First-principles data

Calculations on Sr3Bi2 in R-3 with DFT-HSE06 (remark: doubtful: it includes the strain energy of another functional's geometry) yield a formation energy of -1.1 eV/atom.

Calculations on La₂Ir₂Ag in Immm with vdW-DF-cx (remark: doubtful: it includes the strain energy of another functional's geometry) yield a formation energy of -0.5 eV/atom.

Calculations on HfZrRuN3 in P3m1 with DFT-PBEsol yield a formation energy of -1.2 eV/atom.

With DFT-r2SCAN, we obtain for YSc2Pt6Pd3 in C2/m a formation energy of -1.0 eV/atom.

Calculations on ordered Cd₀.₂Zn₀.₈Se₀.₆Te₀.₄ in Imm2 with DFT-PBEsol yield a formation energy of -0.5 eV/atom.

Calculations on NbAl in Cmcm with DFT-r2SCAN yield a formation energy of -0.3 eV/atom.

With PET-MAD-S 1.6+D3(BJ) (machine-learned potential), we obtain for NaGeP in P3m1 a formation energy of -0.4 eV/atom.

Calculations on Ti₅Mo in P1̄ with SevenNet-l3i5 (machine-learned potential) yield a formation energy of -0.1 eV/atom.

Calculations on Mg₂CdP₂ in P3m1 with DFT-PBEsol yield a formation energy of -0.4 eV/atom.

With WC, we obtain for Ca₂LaLu in P4mm a formation energy of 0.1 eV/atom.

With DFT-PBEsol, we obtain for Cu₂SOH₂ in Pmn2₁ a formation energy of -0.3 eV/atom.

With vdW-DF-cx, we obtain for TiCu₂Al₃ in P4/mmm a formation energy of -0.3 eV/atom.

With optPBE-vdW, we obtain for Ca₂AuMg in P4/mmm a formation energy of -0.4 eV/atom.

With DFT-r2SCAN, we obtain for Ta₃Ga₂B₂ in Immm a formation energy of -0.3 eV/atom.

With r²SCAN+rVV10, we obtain for MoSnO₂ in C2/m a formation energy of -1.4 eV/atom.

Calculations on AgNi₂Sn in P4/mmm with r²SCAN+rVV10 yield a formation energy of 0.0 eV/atom.